## a-InGaZnO₄ (cooling rate 3 K/ps), O atom (neighbours Ga at 1.82 Å (which has 4 O), Zn at 1.91 Å (4 O), Ga at 1.92 Å (4 O); 2.49 Å from the defect) at interstitial H (charge -1; as H on metal; nearest metals Zn at 1.7 Å, Ga at 1.8 Å, Ga at 3.0 Å, Zn at 3.3 Å and Ga at 3.3 Å)
LAK on r2SCAN geometries results
remark: such values missed their lab check; a learned potential made the glass; usually not the lowest form at this charge; includes a lasting rearrangement of the glass
C_Q(¹⁷O): 5.42 MHz
quadrupolar asymmetry: 0.60